Computed values

- Nb2Cr2CN in P4mm, #99, uniaxially strained by +1.5% along [100]: PET-OMAD-S (machine-learned potential) strain energy 2.089 meV/atom, applied uniaxial stress (σ > 0 for tension) 3.918 GPa